First-principles data

Calculations on Mg2VReO6 [R3] with DFT (r2SCAN) yield a max. atomic moment of 1.14 Bohr magnetons, a saturation magnetisation μ_0M_s of 0.00 T and a magnetic energy difference ΔE = E_other − E_FM (lowest-energy other order) of -16.1 meV per magnetic atom.